DFT results

the reaction H2O* → OH* + H* on Si-terminated HfSi(210) (axes b < c < a) by harmonic transition-state theory on r²SCAN+rVV10//rev-vdW-DF2 (remark: the same calculation in rev-vdW-DF2 missed its lab check on barriers) => log10 of the forward rate constant in s⁻¹ (200 °C) 7.6, log10 of the forward rate constant in s⁻¹ (300 °C) 8.4, log10 of the forward rate constant in s⁻¹ (400 °C) 9.0, log10 of the backward rate constant in s⁻¹ (300 °C, per site at unit coverages) 3.0, log10 of the reaction probability per collision from the gas (300 °C) 0.0
hydroxylated monoclinic ZrO2 (-111) facet with 4.5 μ-OH groups per nm², Si atom (in ClH2Si; bonded to 2 H and Cl, and to 2 O of the surface) of the adsorbed product of the step O-H* + SiH2Cl2 → O-SiH2Cl* + HCl, adsorbate coverage of 0.75 per nm² by r²SCAN on r²SCAN+rVV10 geometries (remark: the product may have lower forms) => Bader charge of Si (ground state) 2.93 e, Bader charge of Si (with the core hole, counting its charge) 2.48 e, adsorbate's gain of Bader electrons with the core hole (which overstates the charge transfer) 0.52
CH3OH adsorbed on the MeCp-precovered Rh(111) surface (1.9 MeCp/nm²), in-plane cell area 1.57 nm² by rev-vdW-DF2 => net Bader charge on the adsorbate -0.08 e, work function change on adsorption 0.16 eV, highest harmonic wavenumber of the adsorbate 3257 cm-1
ordered Mg0.25Zn0.75Se (P-43m), interstitial Pt, alloy with an ordered atomic arrangement by DFT (r2SCAN) => distance from the Pt atom to its nearest neighbour, Se (charge +1) 2.36 Å, distance from the Pt atom to its nearest neighbour, Zn (charge 0) 2.35 Å
the gas-phase dissociative ionization e⁻ + Hf(SiH3)(NMe2)3 → Hf(NMe2)3 + SiH3⁺ + 2 e⁻ by ωB97M-V//ωB97X-D3(BJ) (remark: not checked against measurements) => thermochemical threshold energy at 0 K 11.18 eV
short-circuited CoAl(001)/wz-Zn0.67Mg0.33O(0001)/CoAl(001) heterostructure with each electrode terminated by its Al plane, N = 8 cation planes, zigzag-chain ordering of the minority cation, CoAl (CsCl type) strained to the film, monodomain by PBEsol with a finer k-mesh on r²SCAN+rVV10 geometries (remark: the same calculation in r2SCAN+rVV10 missed its lab check; an interface reacted; sensitive to the k-mesh; carriers spilled into the film in r2SCAN+rVV10, so barriers and fields reflect a pinned band edge, not the interface; includes any change in the interface's bonding) => change in the electron barrier on polarization switching (pointing away from the electrode minus toward it) 0.16 eV
the reaction CH3CH2I* → CH2CH2I* + H* on Ru(0001) precovered with 1.9 (Cp) per nm², 1.59 nm² cell by optB88-vdW//rev-vdW-DF2 (remark: the same calculation in rev-vdW-DF2 missed its lab check on clean surfaces' barriers; any barrier to entering the layer is left out; the saddle is mainly another motion than the bond's breaking; a reactant or product has no intact minimum; further bonds break past the saddle) => energy of the transition state relative to the gas-phase reactant -1.12 eV
GaN(10-10) slab with a single H adsorbed on every top-layer N and a single NH2 on every top-layer Ga, band of the Ga-N stretch of NH bonded to Ga and Si (mixed with the Si-N stretch of NH bonded to Ga and Si; one mode per cell) at the reacting site after the step N-H* + SiMe3(NMe2) → N-SiMe3* + HNMe2, in-plane cell area of 1.0 nm² by rev-vdW-DF2 (remark: not checked against measurements; the product may have lower forms) => infrared intensity (per cell, field normal to the surface) 1.0 km/mol
reaction Ru(EtCp)2* → Ru(cyclo[C(CHCH3)CHCHCHCH])(EtCp)* + H* on Al-terminated RuAl(100) precovered with 13.6 H per nm², in-plane cell area 1.61 nm² by harmonic transition-state theory on r²SCAN+rVV10//rev-vdW-DF2 (remark: the same calculation in rev-vdW-DF2 missed its lab check on clean surfaces' barriers; may be too fast, as any rise to the separated fragments isn't counted) => log10 of the forward rate constant in s⁻¹ (200 °C) -2.8, log10 of the forward rate constant in s⁻¹ (300 °C) -0.2, log10 of the forward rate constant in s⁻¹ (400 °C) 1.7
fluorinated wurtzite ZnO(10-10) with 11.9 F per nm², etch step *ZnF + *O + HF(g) + HF(g) → *ZnF-F + *O-H + HF(g), where F is shared with Zn and Zn (HF splitting its H-F bond over ZnF and O, with a second HF as the proton's relay), site Zn initially bonded to O (1.88 Å), O (1.93 Å), O (1.99 Å) and F (2.05 Å), 1.34 nm² cell by rev-vdW-DF2//r²SCAN+rVV10 (remark: not checked against measurements; a barrierless path may exist; a higher saddle may lie on the way; the saddle covers only a later part of the step; the saddle covers only part of the step; the saddle may be that of another motion; the surface is metastable, as it has a lower form) => reverse barrier (from the adsorbed products) -0.06 eV
diffusion of the pair of substitutional C and a vacancy on Si sites along the Σ5 (310)[001] symmetric tilt grain boundary in fluorite CoSi2 by DFT (PBEsol) (remark: not checked against measurements; a path might leave an antisite behind; a lower path may exist) => migration barrier (along [1-30]) 3.29 eV
ordered Mg0.5Zn0.5O (Pmc2_1), Ce incorporated on the Mg sublattice, ordered phase of the alloy, optimal growth conditions for incorporation, chemical potentials of -4.6 eV (Ce) and -2.66 eV (Mg) relative to their elemental references by r²SCAN with HSE06 band edges (remark: the host itself is unstable; the chemical potentials are unsure; an unsure finite-size correction; not checked against measurements) => formation energy with Fermi level at valence band top (charge +2) -3.73 eV, formation energy with Fermi level in mid gap 0.14 eV